Relaxed structures from a DFT study of C on S's site next to Cl on S's site in MoS2 (P63/mmc); 2H polytype, at the measured lattice

They can include metastable forms, forms that only their symmetry keeps from distorting, and reference structures, such as a clean host or a free molecule. Many lattices were held, and may come from another functional. Learned potentials proposed many of the starting structures, and made any amorphous part.

A supercell with the defect (1 C, 1 Cl, 40 Mo and 78 S atoms, charge +1), relaxed in r2SCAN:
120
Lattice="12.676 0 0 1.5845 -2.7444 -12.324 1.5845 13.7222 0" pbc="T T T"
Cl 6.335 -1.821 -11.071
S 3.141 -1.834 -10.789
S 9.525 -1.836 -10.789
S 12.669 -1.832 -10.771
S 4.746 0.949 -10.788
S 11.085 0.922 -10.775
S 14.253 0.921 -10.774
S 7.918 0.951 -10.789
S 3.16 3.674 -10.768
S 6.332 3.679 -10.776
S 9.502 3.676 -10.771
S 12.67 3.663 -10.768
S 4.739 6.407 -10.77
S 7.916 6.413 -10.775
S 11.093 6.402 -10.768
S 14.252 6.405 -10.768
S 3.154 9.146 -10.775
S 6.31 9.142 -10.79
S 9.523 9.14 -10.789
S 12.677 9.145 -10.775
Mo 4.791 -0.932 -9.283
Mo 7.874 -0.932 -9.285
Mo 7.917 10.12 -9.283
Mo 1.581 -0.915 -9.229
Mo 11.083 -0.914 -9.228
Mo 3.169 1.837 -9.228
Mo 6.332 1.841 -9.227
Mo 9.494 1.839 -9.228
Mo 12.67 1.83 -9.219
Mo 4.748 4.582 -9.215
Mo 7.916 4.588 -9.218
Mo 11.085 4.577 -9.212
Mo 14.252 4.578 -9.211
Mo 3.161 7.323 -9.214
Mo 6.326 7.332 -9.23
Mo 9.506 7.33 -9.228
Mo 12.671 7.322 -9.213
Mo 4.745 10.068 -9.227
Mo 11.087 10.067 -9.226
Mo 14.253 10.065 -9.216
C 6.331 -1.823 -8.355
S 1.586 0.913 -7.67
S 4.763 0.872 -7.694
S 7.9 0.872 -7.694
S 11.074 0.915 -7.67
S 3.167 3.659 -7.663
S 6.334 3.666 -7.664
S 9.494 3.662 -7.664
S 12.668 3.658 -7.659
S 4.751 6.418 -7.663
S 7.914 6.426 -7.67
S 11.08 6.414 -7.663
S 14.253 6.408 -7.657
S 3.167 9.156 -7.663
S 6.367 9.195 -7.694
S 9.464 9.194 -7.694
S 12.665 9.156 -7.663
S 4.798 11.91 -7.694
S 11.033 11.911 -7.694
S 14.253 11.898 -7.669
S 1.588 -0.922 -4.643
S 4.764 -0.924 -4.645
S 7.925 -0.924 -4.643
S 11.096 -0.921 -4.639
S 3.174 1.826 -4.643
S 6.345 1.825 -4.645
S 9.513 1.826 -4.639
S 12.679 1.827 -4.639
S 1.588 4.572 -4.637
S 4.758 4.573 -4.64
S 7.931 4.572 -4.637
S 11.097 4.571 -4.634
S 3.173 7.314 -4.635
S 6.343 7.316 -4.636
S 9.513 7.315 -4.634
S 12.68 7.314 -4.634
S 4.759 10.057 -4.641
S 7.929 10.061 -4.64
S 11.096 10.058 -4.637
S 14.265 10.058 -4.637
Mo 1.588 0.908 -3.091
Mo 4.759 0.909 -3.093
Mo 7.929 0.909 -3.091
Mo 11.096 0.91 -3.086
Mo 3.174 3.657 -3.088
Mo 6.343 3.656 -3.09
Mo 9.512 3.654 -3.082
Mo 12.681 3.654 -3.082
Mo 1.589 6.4 -3.081
Mo 4.758 6.4 -3.083
Mo 7.928 6.401 -3.082
Mo 11.096 6.4 -3.079
Mo 3.174 9.145 -3.084
Mo 6.344 9.146 -3.084
Mo 9.511 9.145 -3.083
Mo 12.68 9.144 -3.081
Mo 4.758 11.888 -3.091
Mo 7.93 11.887 -3.085
Mo 11.095 11.888 -3.085
Mo 14.264 11.888 -3.084
S 3.17 1.826 -1.542
S 6.347 1.827 -1.542
S 9.511 1.823 -1.531
S 12.682 1.822 -1.531
S 1.591 4.569 -1.528
S 4.758 4.569 -1.532
S 7.925 4.569 -1.53
S 11.096 4.568 -1.526
S 3.174 7.315 -1.528
S 6.342 7.316 -1.529
S 9.51 7.316 -1.526
S 12.681 7.314 -1.525
S 1.59 10.059 -1.528
S 4.758 10.062 -1.531
S 7.927 10.06 -1.528
S 11.095 10.06 -1.528
S 3.175 12.803 -1.533
S 6.341 12.799 -1.54
S 9.512 12.804 -1.531
S 12.68 12.804 -1.53
